reaction of NbCl5 with CH3CH2OH to form Nb(CH3CH2O)Cl4 and HCl in the gas phase by transition-state theory with Eckart tunneling on CCSD(T)//ωB97X-D3(BJ) (remark: the same calculation in ωB97M-V missed its lab check on rates; overstated, as the saddle lies below the reactants; its basis overbinds saddles with such heavy atoms, so the barrier is probably too low) => log10 of the rate constant in cm³ molecule⁻¹ s⁻¹ (100 °C, high-pressure limit) -13.7, log10 of the rate constant in cm³ molecule⁻¹ s⁻¹ (200 °C, high-pressure limit) -13.9, log10 of the rate constant in cm³ molecule⁻¹ s⁻¹ (300 °C, high-pressure limit) -13.9, log10 of the rate constant in cm³ molecule⁻¹ s⁻¹ (400 °C, high-pressure limit) -14.0
gas-phase protolysis Pt(CH3)2(cod) + H2O2 → Pt(CH3)(OOH)(cod) + CH4, cod: 1,5-cyclooctadiene by transition-state theory with Eckart tunneling on PBE0-D3(BJ)//ωB97X-D3(BJ) (remark: the same calculation in ωB97M-V missed its lab check on rates) => log10 of the rate constant in cm³ molecule⁻¹ s⁻¹ (100 °C, high-pressure limit) -28.8, log10 of the rate constant in cm³ molecule⁻¹ s⁻¹ (200 °C, high-pressure limit) -25.9, log10 of the rate constant in cm³ molecule⁻¹ s⁻¹ (300 °C, high-pressure limit) -23.9, log10 of the rate constant in cm³ molecule⁻¹ s⁻¹ (400 °C, high-pressure limit) -22.5
abstraction Si(CH3)4(g) + Cl(g) → Si(CH2)(CH3)3(g) + HCl(g) by transition-state theory with Eckart tunneling on CCSD(T)//ωB97X-D3(BJ) (remark: this method's rates of abstraction were about tenfold off measurements) => log10 of the rate constant in cm³ molecule⁻¹ s⁻¹ (100 °C, high-pressure limit) -10.3, log10 of the rate constant in cm³ molecule⁻¹ s⁻¹ (200 °C, high-pressure limit) -10.4, log10 of the rate constant in cm³ molecule⁻¹ s⁻¹ (300 °C, high-pressure limit) -10.5, log10 of the rate constant in cm³ molecule⁻¹ s⁻¹ (400 °C, high-pressure limit) -10.5
Co(CH2CHCH2)(CO)3 + Al(C2H5)3 → Co(C2H5)(CO)3 + Al(CH2CHCH2)(C2H5)2 (gas-phase ligand exchange) by transition-state theory with Eckart tunneling on PW6B95-D3(BJ)//ωB97X-D3(BJ) (remark: not checked against measurements; a lower saddle may exist) => log10 of the rate constant in cm³ molecule⁻¹ s⁻¹ (100 °C, high-pressure limit) -23.4, log10 of the rate constant in cm³ molecule⁻¹ s⁻¹ (200 °C, high-pressure limit) -21.9, log10 of the rate constant in cm³ molecule⁻¹ s⁻¹ (300 °C, high-pressure limit) -20.9, log10 of the rate constant in cm³ molecule⁻¹ s⁻¹ (400 °C, high-pressure limit) -20.2
reaction of Al(CH3)2(OH) with H2O to form Al(CH3)(OH)2 and CH4 in the gas phase by transition-state theory with Eckart tunneling on CCSD(T)//ωB97X-D3(BJ) (remark: the same calculation in ωB97M-V missed its lab check on rates; overstated, as the saddle lies below the reactants) => log10 of the rate constant in cm³ molecule⁻¹ s⁻¹ (100 °C, high-pressure limit) -13.9, log10 of the rate constant in cm³ molecule⁻¹ s⁻¹ (200 °C, high-pressure limit) -13.8, log10 of the rate constant in cm³ molecule⁻¹ s⁻¹ (300 °C, high-pressure limit) -13.7, log10 of the rate constant in cm³ molecule⁻¹ s⁻¹ (400 °C, high-pressure limit) -13.6
the gas-phase protolysis W(OH)2Br3 + H2O → W(OH)3Br2 + HBr by transition-state theory with Eckart tunneling on ωB97M-V//ωB97X-D3(BJ) (remark: this method missed its lab check on rates; strong spin-orbit coupling is left out) => log10 of the rate constant in cm³ molecule⁻¹ s⁻¹ (100 °C, high-pressure limit) -15.6, log10 of the rate constant in cm³ molecule⁻¹ s⁻¹ (200 °C, high-pressure limit) -15.2, log10 of the rate constant in cm³ molecule⁻¹ s⁻¹ (300 °C, high-pressure limit) -14.9, log10 of the rate constant in cm³ molecule⁻¹ s⁻¹ (400 °C, high-pressure limit) -14.7
the gas-phase ligand exchange Mo(CH2CHCH2)4 + AlH3 → MoH(CH2CHCH2)3 + AlH2(CH2CHCH2) by transition-state theory with Eckart tunneling on ωB97M-V//ωB97X-D3(BJ) (remark: not checked against measurements; a lower saddle may exist; one step's saddle wasn't found in DFT; the pair may be trapped as a complex) => log10 of the rate constant in cm³ molecule⁻¹ s⁻¹ (100 °C, high-pressure limit) -16.7, log10 of the rate constant in cm³ molecule⁻¹ s⁻¹ (200 °C, high-pressure limit) -15.9, log10 of the rate constant in cm³ molecule⁻¹ s⁻¹ (300 °C, high-pressure limit) -15.3, log10 of the rate constant in cm³ molecule⁻¹ s⁻¹ (400 °C, high-pressure limit) -14.9
gas-phase ligand exchange Ir(Me-amd)(CO)2 + Al(CH3)3 → Ir(CH3)(CO)2 + Al(Me-amd)(CH3)2, Me-amd: N,N'-dimethylacetamidinate by transition-state theory with Eckart tunneling on PBE0-D3(BJ)//ωB97X-D3(BJ) (remark: not checked against measurements; one step's saddle wasn't found in DFT; overstated, as the saddle lies below the reactants; the pair may be trapped as a complex) => log10 of the rate constant in cm³ molecule⁻¹ s⁻¹ (100 °C, high-pressure limit) -13.6, log10 of the rate constant in cm³ molecule⁻¹ s⁻¹ (200 °C, high-pressure limit) -13.9, log10 of the rate constant in cm³ molecule⁻¹ s⁻¹ (300 °C, high-pressure limit) -14.3, log10 of the rate constant in cm³ molecule⁻¹ s⁻¹ (400 °C, high-pressure limit) -14.4
reaction of SiClI3 with HI to form SiI4 and HCl in the gas phase by transition-state theory with Eckart tunneling on ωB97M-V//ωB97X-D3(BJ) (remark: this method missed its lab check on rates) => log10 of the rate constant in cm³ molecule⁻¹ s⁻¹ (100 °C, high-pressure limit) -39.3, log10 of the rate constant in cm³ molecule⁻¹ s⁻¹ (200 °C, high-pressure limit) -33.8, log10 of the rate constant in cm³ molecule⁻¹ s⁻¹ (300 °C, high-pressure limit) -30.2, log10 of the rate constant in cm³ molecule⁻¹ s⁻¹ (400 °C, high-pressure limit) -27.7
protolysis reaction RuF5(g) + CH3CH(CH3)OH(g) → Ru(CH3CH(CH3)O)F4(g) + HF(g) by transition-state theory with Eckart tunneling on ωB97M-V//ωB97X-D3(BJ) (remark: this method missed its lab check on rates; in ωB97M-V at 300 °C it's limited by collisions, so only an upper bound; overstated, as the saddle lies below the reactants) => log10 of the rate constant in cm³ molecule⁻¹ s⁻¹ (100 °C, high-pressure limit) -9.5, log10 of the rate constant in cm³ molecule⁻¹ s⁻¹ (200 °C, high-pressure limit) -9.4, log10 of the rate constant in cm³ molecule⁻¹ s⁻¹ (300 °C, high-pressure limit) -9.4, log10 of the rate constant in cm³ molecule⁻¹ s⁻¹ (400 °C, high-pressure limit) -9.4
HfCl4 + SiF4 → HfCl3F + SiClF3 (gas-phase ligand exchange) by transition-state theory with Eckart tunneling on ωB97M-V//ωB97X-D3(BJ) (remark: not checked against measurements; part of the path wasn't followed, so the barrier may be higher) => log10 of the rate constant in cm³ molecule⁻¹ s⁻¹ (100 °C, high-pressure limit) -22.9, log10 of the rate constant in cm³ molecule⁻¹ s⁻¹ (200 °C, high-pressure limit) -21.0, log10 of the rate constant in cm³ molecule⁻¹ s⁻¹ (300 °C, high-pressure limit) -19.7, log10 of the rate constant in cm³ molecule⁻¹ s⁻¹ (400 °C, high-pressure limit) -18.8
reaction of MoO2(OH)Br with H2O to form MoO2(OH)2 and HBr in the gas phase by transition-state theory with Eckart tunneling on ωB97M-V//ωB97X-D3(BJ) (remark: this method missed its lab check on rates) => log10 of the rate constant in cm³ molecule⁻¹ s⁻¹ (100 °C, high-pressure limit) -20.3, log10 of the rate constant in cm³ molecule⁻¹ s⁻¹ (200 °C, high-pressure limit) -18.9, log10 of the rate constant in cm³ molecule⁻¹ s⁻¹ (300 °C, high-pressure limit) -18.0, log10 of the rate constant in cm³ molecule⁻¹ s⁻¹ (400 °C, high-pressure limit) -17.3
gas-phase abstraction Ru(acac)3 + OH → Ru(CH3C(O)CHC(CH2)O)(acac)2 + H2O, acac: acetylacetonate by transition-state theory with Eckart tunneling on ωB97M-V//ωB97X-D3(BJ) (remark: not checked against measurements; overstated, as the saddle lies below the reactants) => log10 of the rate constant in cm³ molecule⁻¹ s⁻¹ (100 °C, high-pressure limit) -12.7, log10 of the rate constant in cm³ molecule⁻¹ s⁻¹ (200 °C, high-pressure limit) -12.9, log10 of the rate constant in cm³ molecule⁻¹ s⁻¹ (300 °C, high-pressure limit) -13.0, log10 of the rate constant in cm³ molecule⁻¹ s⁻¹ (400 °C, high-pressure limit) -13.0
gas-phase silylation Cu(P(CH3)3)(acac) + Si2H6 → Cu(P(CH3)3)(SiH3) + SiH3OC(CH3)(CHC(CH3)(O)), acac: acetylacetonate by transition-state theory with Eckart tunneling on r2SCAN-D4//ωB97X-D3(BJ) (remark: not checked against measurements) => log10 of the rate constant in cm³ molecule⁻¹ s⁻¹ (100 °C, high-pressure limit) -25.0, log10 of the rate constant in cm³ molecule⁻¹ s⁻¹ (200 °C, high-pressure limit) -23.1, log10 of the rate constant in cm³ molecule⁻¹ s⁻¹ (300 °C, high-pressure limit) -21.8, log10 of the rate constant in cm³ molecule⁻¹ s⁻¹ (400 °C, high-pressure limit) -20.8
the gas-phase protolysis NiCl2 + HBr → NiBrCl + HCl by transition-state theory with Eckart tunneling on ωB97M-V//ωB97X-D3(BJ) (remark: this method missed its lab check on rates; overstated, as the saddle lies below the reactants) => log10 of the rate constant in cm³ molecule⁻¹ s⁻¹ (100 °C, high-pressure limit) -9.7, log10 of the rate constant in cm³ molecule⁻¹ s⁻¹ (200 °C, high-pressure limit) -9.9, log10 of the rate constant in cm³ molecule⁻¹ s⁻¹ (300 °C, high-pressure limit) -10.1, log10 of the rate constant in cm³ molecule⁻¹ s⁻¹ (400 °C, high-pressure limit) -10.3
bimolecular gas-phase abstraction step GeH3 + BBr3 → GeH3Br + BBr2 by transition-state theory with Eckart tunneling on CCSD(T)//ωB97X-D3(BJ) (remark: this method's rates of abstraction were about tenfold off measurements; its basis overbinds saddles with such heavy atoms, so the barrier is probably too low) => log10 of the rate constant in cm³ molecule⁻¹ s⁻¹ (100 °C, high-pressure limit) -23.1, log10 of the rate constant in cm³ molecule⁻¹ s⁻¹ (200 °C, high-pressure limit) -21.1, log10 of the rate constant in cm³ molecule⁻¹ s⁻¹ (300 °C, high-pressure limit) -19.7, log10 of the rate constant in cm³ molecule⁻¹ s⁻¹ (400 °C, high-pressure limit) -18.8
InCp + PH3 → In(PH2) + CpH (gas phase) by transition-state theory with Eckart tunneling on PW6B95-D3(BJ)//ωB97X-D3(BJ) (remark: the same calculation in ωB97M-V missed its lab check on rates) => log10 of the rate constant in cm³ molecule⁻¹ s⁻¹ (100 °C, high-pressure limit) -31.0, log10 of the rate constant in cm³ molecule⁻¹ s⁻¹ (200 °C, high-pressure limit) -27.2, log10 of the rate constant in cm³ molecule⁻¹ s⁻¹ (300 °C, high-pressure limit) -24.7, log10 of the rate constant in cm³ molecule⁻¹ s⁻¹ (400 °C, high-pressure limit) -22.9
RuH2(O)F2 + SiH4 → RuH3(O)F + SiH3F (gas-phase ligand exchange) by transition-state theory with Eckart tunneling on CCSD(T)//ωB97X-D3(BJ) (remark: not checked against measurements; a species has a lower, rearranged form; its basis overbinds saddles with such heavy atoms, so the barrier is probably too low) => log10 of the rate constant in cm³ molecule⁻¹ s⁻¹ (100 °C, high-pressure limit) -16.2, log10 of the rate constant in cm³ molecule⁻¹ s⁻¹ (200 °C, high-pressure limit) -15.6, log10 of the rate constant in cm³ molecule⁻¹ s⁻¹ (300 °C, high-pressure limit) -15.2, log10 of the rate constant in cm³ molecule⁻¹ s⁻¹ (400 °C, high-pressure limit) -14.8
the gas-phase ligand exchange GaH2(CH3) + SiH4 → GaH3 + SiH3CH3 by transition-state theory with Eckart tunneling on PBE0-D3(BJ)//ωB97X-D3(BJ) (remark: not checked against measurements) => log10 of the rate constant in cm³ molecule⁻¹ s⁻¹ (100 °C, high-pressure limit) -27.9, log10 of the rate constant in cm³ molecule⁻¹ s⁻¹ (200 °C, high-pressure limit) -24.8, log10 of the rate constant in cm³ molecule⁻¹ s⁻¹ (300 °C, high-pressure limit) -22.8, log10 of the rate constant in cm³ molecule⁻¹ s⁻¹ (400 °C, high-pressure limit) -21.3
silyl-transfer reaction HfF4 + SiHCl3 → Hf(SiCl3)F3 + HF in the gas phase by transition-state theory with Eckart tunneling on PW6B95-D3(BJ)//ωB97X-D3(BJ) (remark: not checked against measurements) => log10 of the rate constant in cm³ molecule⁻¹ s⁻¹ (100 °C, high-pressure limit) -41.2, log10 of the rate constant in cm³ molecule⁻¹ s⁻¹ (200 °C, high-pressure limit) -35.5, log10 of the rate constant in cm³ molecule⁻¹ s⁻¹ (300 °C, high-pressure limit) -31.7, log10 of the rate constant in cm³ molecule⁻¹ s⁻¹ (400 °C, high-pressure limit) -29.1
CrO2Cl2 + SiH(CH3)3 → CrH(O)2Cl + SiCl(CH3)3 (gas-phase ligand exchange) by transition-state theory with Eckart tunneling on r2SCAN-D4//ωB97X-D3(BJ) (remark: not checked against measurements) => log10 of the rate constant in cm³ molecule⁻¹ s⁻¹ (100 °C, high-pressure limit) -25.3, log10 of the rate constant in cm³ molecule⁻¹ s⁻¹ (200 °C, high-pressure limit) -23.2, log10 of the rate constant in cm³ molecule⁻¹ s⁻¹ (300 °C, high-pressure limit) -21.7, log10 of the rate constant in cm³ molecule⁻¹ s⁻¹ (400 °C, high-pressure limit) -20.7
reaction of SnClI with HI to form SnI2 and HCl in the gas phase by transition-state theory with Eckart tunneling on PBE0-D3(BJ)//ωB97X-D3(BJ) (remark: the same calculation in ωB97M-V missed its lab check on rates; overstated, as the saddle lies below the reactants) => log10 of the rate constant in cm³ molecule⁻¹ s⁻¹ (100 °C, high-pressure limit) -10.4, log10 of the rate constant in cm³ molecule⁻¹ s⁻¹ (200 °C, high-pressure limit) -11.0, log10 of the rate constant in cm³ molecule⁻¹ s⁻¹ (300 °C, high-pressure limit) -11.4, log10 of the rate constant in cm³ molecule⁻¹ s⁻¹ (400 °C, high-pressure limit) -11.6
reaction of TaHI4 with H2 to form TaH2I3 and HI in the gas phase by transition-state theory with Eckart tunneling on ωB97M-V//ωB97X-D3(BJ) (remark: this method missed its lab check on rates) => log10 of the rate constant in cm³ molecule⁻¹ s⁻¹ (100 °C, high-pressure limit) -28.3, log10 of the rate constant in cm³ molecule⁻¹ s⁻¹ (200 °C, high-pressure limit) -24.7, log10 of the rate constant in cm³ molecule⁻¹ s⁻¹ (300 °C, high-pressure limit) -22.4, log10 of the rate constant in cm³ molecule⁻¹ s⁻¹ (400 °C, high-pressure limit) -20.7
reaction of NbCl3I2 with HI to form NbCl2I3 and HCl in the gas phase by transition-state theory with Eckart tunneling on ωB97M-V//ωB97X-D3(BJ) (remark: this method missed its lab check on rates) => log10 of the rate constant in cm³ molecule⁻¹ s⁻¹ (100 °C, high-pressure limit) -19.3, log10 of the rate constant in cm³ molecule⁻¹ s⁻¹ (200 °C, high-pressure limit) -18.1, log10 of the rate constant in cm³ molecule⁻¹ s⁻¹ (300 °C, high-pressure limit) -17.4, log10 of the rate constant in cm³ molecule⁻¹ s⁻¹ (400 °C, high-pressure limit) -16.8
HfI4 + SiH(CH3)3 → HfHI3 + SiI(CH3)3 (gas-phase ligand exchange) by transition-state theory with Eckart tunneling on PW6B95-D3(BJ)//ωB97X-D3(BJ) (remark: not checked against measurements) => log10 of the rate constant in cm³ molecule⁻¹ s⁻¹ (100 °C, high-pressure limit) -26.7, log10 of the rate constant in cm³ molecule⁻¹ s⁻¹ (200 °C, high-pressure limit) -24.2, log10 of the rate constant in cm³ molecule⁻¹ s⁻¹ (300 °C, high-pressure limit) -22.6, log10 of the rate constant in cm³ molecule⁻¹ s⁻¹ (400 °C, high-pressure limit) -21.4
gas-phase ligand exchange PtH2(CH3)Cp + BH3 → PtH3Cp + BH2CH3 by transition-state theory with Eckart tunneling on r2SCAN-D4//ωB97X-D3(BJ) (remark: not checked against measurements; a lower saddle may exist; part of the path wasn't followed, so the barrier may be higher) => log10 of the rate constant in cm³ molecule⁻¹ s⁻¹ (100 °C, high-pressure limit) -20.1, log10 of the rate constant in cm³ molecule⁻¹ s⁻¹ (200 °C, high-pressure limit) -18.6, log10 of the rate constant in cm³ molecule⁻¹ s⁻¹ (300 °C, high-pressure limit) -17.6, log10 of the rate constant in cm³ molecule⁻¹ s⁻¹ (400 °C, high-pressure limit) -16.9
bimolecular gas-phase abstraction step NH2 + Ga(C2H5)3 → NH3 + Ga(C2H4)(C2H5)2 by transition-state theory with Eckart tunneling on r2SCAN-D4//ωB97X-D3(BJ) (remark: overstated, as the saddle lies below the reactants) => log10 of the rate constant in cm³ molecule⁻¹ s⁻¹ (100 °C, high-pressure limit) -9.2, log10 of the rate constant in cm³ molecule⁻¹ s⁻¹ (200 °C, high-pressure limit) -9.2, log10 of the rate constant in cm³ molecule⁻¹ s⁻¹ (300 °C, high-pressure limit) -9.1, log10 of the rate constant in cm³ molecule⁻¹ s⁻¹ (400 °C, high-pressure limit) -9.2
abstraction reaction Cu(iPr-amd) + O -> Cu(CH3CH(CH3)NC(CH3)NC(CH3)CH3) + OH (gas phase), iPr-amd: N,N'-diisopropylacetamidinate by transition-state theory with Eckart tunneling on ωB97M-V//ωB97X-D3(BJ) (remark: not checked against measurements; in ωB97M-V at 300 °C it's limited by collisions, so only an upper bound; overstated, as the saddle lies below the reactants; the pair may be trapped as a complex) => log10 of the rate constant in cm³ molecule⁻¹ s⁻¹ (100 °C, high-pressure limit) -9.2, log10 of the rate constant in cm³ molecule⁻¹ s⁻¹ (200 °C, high-pressure limit) -9.2, log10 of the rate constant in cm³ molecule⁻¹ s⁻¹ (300 °C, high-pressure limit) -9.1, log10 of the rate constant in cm³ molecule⁻¹ s⁻¹ (400 °C, high-pressure limit) -9.1
RhCl3 + SiH(CH3)3 → RhHCl2 + SiCl(CH3)3 (gas-phase ligand exchange) by transition-state theory with Eckart tunneling on r2SCAN-D4//ωB97X-D3(BJ) (remark: not checked against measurements; in ωB97M-V at 300 °C it's limited by collisions, so only an upper bound; a ground state's spin is unsure; needs a change of spin, so may be far slower; overstated, as the saddle lies below the reactants) => log10 of the rate constant in cm³ molecule⁻¹ s⁻¹ (100 °C, singlet path, high-pressure limit) -9.5, log10 of the rate constant in cm³ molecule⁻¹ s⁻¹ (200 °C, singlet path, high-pressure limit) -9.5, log10 of the rate constant in cm³ molecule⁻¹ s⁻¹ (300 °C, singlet path, high-pressure limit) -9.4, log10 of the rate constant in cm³ molecule⁻¹ s⁻¹ (400 °C, singlet path, high-pressure limit) -9.4
MoOCl3 + SiH2Cl2 → MoH(O)Cl2 + SiHCl3 (gas-phase ligand exchange) by transition-state theory with Eckart tunneling on PW6B95-D3(BJ)//ωB97X-D3(BJ) (remark: not checked against measurements) => log10 of the rate constant in cm³ molecule⁻¹ s⁻¹ (100 °C, high-pressure limit) -22.2, log10 of the rate constant in cm³ molecule⁻¹ s⁻¹ (200 °C, high-pressure limit) -20.9, log10 of the rate constant in cm³ molecule⁻¹ s⁻¹ (300 °C, high-pressure limit) -20.0, log10 of the rate constant in cm³ molecule⁻¹ s⁻¹ (400 °C, high-pressure limit) -19.3
the gas-phase protolysis RuF5 + HCl → RuClF4 + HF by transition-state theory with Eckart tunneling on PBE0-D3(BJ)//ωB97X-D3(BJ) (remark: the same calculation in ωB97M-V missed its lab check on rates; in ωB97M-V at 300 °C it's limited by collisions, so only an upper bound; overstated, as the saddle lies below the reactants) => log10 of the rate constant in cm³ molecule⁻¹ s⁻¹ (100 °C, high-pressure limit) -9.4, log10 of the rate constant in cm³ molecule⁻¹ s⁻¹ (200 °C, high-pressure limit) -9.4, log10 of the rate constant in cm³ molecule⁻¹ s⁻¹ (300 °C, high-pressure limit) -9.4, log10 of the rate constant in cm³ molecule⁻¹ s⁻¹ (400 °C, high-pressure limit) -9.5
Ti(CH3)Cl3 + AlH(CH3)2 → TiHCl3 + Al(CH3)3 (gas-phase ligand exchange) by transition-state theory with Eckart tunneling on PBE0-D3(BJ)//ωB97X-D3(BJ) (remark: not checked against measurements; overstated, as the saddle lies below the reactants) => log10 of the rate constant in cm³ molecule⁻¹ s⁻¹ (100 °C, high-pressure limit) -14.0, log10 of the rate constant in cm³ molecule⁻¹ s⁻¹ (200 °C, high-pressure limit) -14.3, log10 of the rate constant in cm³ molecule⁻¹ s⁻¹ (300 °C, high-pressure limit) -14.5, log10 of the rate constant in cm³ molecule⁻¹ s⁻¹ (400 °C, high-pressure limit) -14.6